Within r²SCAN+SOC, neutral v_Se in ordered ScSe0.25S0.75 in Cmmm, #65 (32-atom cell, chemical potentials of the pure elements) (remark: doubtful: it includes the strain energy of another functional's geometry) is found to have a defect formation enthalpy ΔHf of 3.8 eV.
Within DFT (PBEsol), neutral Pt_Sn in TiPt6Sn in P4/mmm, #123 (32-atom cell, chemical potentials of the pure elements) is found to have a defect formation enthalpy ΔHf of 1.5 eV.
Neutral Mo_Ta in Ta2MoRh9 in P4/mmm, #123 (48-atom cell, chemical potentials of the pure elements) was studied in r²SCAN+SOC (remark: doubtful: it includes the strain energy of another functional's geometry), where its defect formation enthalpy ΔHf equals 1.8 eV.
A neutral Si-on-Au antisite in TbAu2Si2 in I4/mmm (25-atom cell, from the pure elements) was studied in DFT (PBEsol), where its defect formation enthalpy ΔHf equals 1.4 eV.